Simulation summary

* Cr1 N3 Sr3 in P63/m, no. 176: DFT-r2SCAN average second-order on-site IFC of Sr atoms 90 N/m, average second-order on-site IFC of Cr atoms 606 N/m, average second-order on-site IFC of N atoms 203 N/m
* V(PO4)F in C2/c: r2SCAN+U average second-order on-site IFC of V atoms 426 N/m, average second-order on-site IFC of P atoms 941 N/m, average second-order on-site IFC of O atoms 353 N/m, average second-order on-site IFC of F atoms 140 N/m
* O8 Pt1 S2 in C2/m, no. 12: r2SCAN+rVV10 average second-order on-site IFC of Pt atoms 698 N/m, average second-order on-site IFC of S atoms 1133 N/m, average second-order on-site IFC of O atoms 371 N/m
* F1 O3 V2 in Cmcm, no. 63: r2SCAN+U average second-order on-site IFC of V atoms 392 N/m, average second-order on-site IFC of O atoms 229 N/m, average second-order on-site IFC of F atoms 129 N/m
* orthorhombic perovskite NaZnF3: DFT-r2SCAN average second-order on-site IFC of Na atoms 52 N/m, average second-order on-site IFC of Zn atoms 186 N/m, average second-order on-site IFC of F atoms 96 N/m
* Au4 Sc1 in I4/m, no. 87: DFT-r2SCAN average second-order on-site IFC of Sc atoms 117 N/m, average second-order on-site IFC of Au atoms 99 N/m
* Ba2 N2 Zn1 in I4/mmm, no. 139: DFT-r2SCAN average second-order on-site IFC of Ba atoms 78 N/m, average second-order on-site IFC of Zn atoms 228 N/m, average second-order on-site IFC of N atoms 134 N/m
* β-NaGaO2: DFT-r2SCAN average second-order on-site IFC of Na atoms 66 N/m, average second-order on-site IFC of Ga atoms 378 N/m, average second-order on-site IFC of O atoms 232 N/m
* BaCdAs2O7 in P-1: DFT-r2SCAN average second-order on-site IFC of Ba atoms 93 N/m, average second-order on-site IFC of Cd atoms 131 N/m, average second-order on-site IFC of As atoms 770 N/m, average second-order on-site IFC of O atoms 254 N/m
* Cr1 S8 W3 in P-6m2, no. 187: r2SCAN+rVV10 average second-order on-site IFC of Cr atoms 261 N/m, average second-order on-site IFC of W atoms 450 N/m, average second-order on-site IFC of S atoms 212 N/m
* Fe2 Na3 S4 in Pnma, no. 62: DFT-r2SCAN average second-order on-site IFC of Na atoms 30 N/m, average second-order on-site IFC of Fe atoms 170 N/m, average second-order on-site IFC of S atoms 111 N/m
* Hf1 Se6 Zr2 in P-3m1, no. 164: r2SCAN+rVV10 average second-order on-site IFC of Hf atoms 150 N/m, average second-order on-site IFC of Zr atoms 145 N/m, average second-order on-site IFC of Se atoms 115 N/m
* Co1 O3 Rb2 in Cmce, no. 64: r2SCAN+U average second-order on-site IFC of Rb atoms 41 N/m, average second-order on-site IFC of Co atoms 444 N/m, average second-order on-site IFC of O atoms 168 N/m
* YPSe2S2 in P-1: r2SCAN+rVV10 average second-order on-site IFC of Y atoms 123 N/m, average second-order on-site IFC of P atoms 340 N/m, average second-order on-site IFC of Se atoms 125 N/m, average second-order on-site IFC of S atoms 156 N/m
* ordered Ga0.75Al0.25Se in P63mc, no. 186: r2SCAN+rVV10 average second-order on-site IFC of Ga atoms 153 N/m, average second-order on-site IFC of Al atoms 159 N/m, average second-order on-site IFC of Se atoms 133 N/m
* Ba4Sn3O10 in I4/mmm: DFT-r2SCAN average second-order on-site IFC of Ba atoms 110 N/m, average second-order on-site IFC of Sn atoms 406 N/m, average second-order on-site IFC of O atoms 157 N/m